First-principles data

ordered Hf0.5Zr0.5N (Pmmn, No. 59), (010) face, film 9.0 angstroms in thickness
functional: DFT-PBEsol
work function φ: 2.20 eV

Y4PdCu2Zn (R-3m, No. 166), (11-20) face, film 7.3 angstroms in thickness
functional: DFT-PBEsol
work function φ: 3.35 eV

Ba2Cd (I4/mmm, No. 139), (110) face, film 11.9 angstroms in thickness
functional: PBEsol+SOC
work function φ: 2.53 eV

MgIn3Sn2 (Cmmm, No. 65), (010) face, film 21.4 angstroms in thickness
functional: DFT-r2SCAN
work function φ: 4.18 eV